DFT results

We ran r2SCAN on HSE06 geometries on O on N's site next to interstitial H in BN (space group F-43m) (charge +1, spin 1/2, about C3v symmetry, nucleus: B with 1 H at 1.22 Å and 3 N at 1.51 Å, 1.22 Å from the atom with the most spin) (remark: this charge is never the stable one; in a test radical the isotropic part was over 25% off the all-electron value) and found that its isotropic ¹¹B hyperfine coupling a is 93.5 MHz and its axial ¹¹B hyperfine coupling b (A∥ = a + 2b) is 42.5 MHz.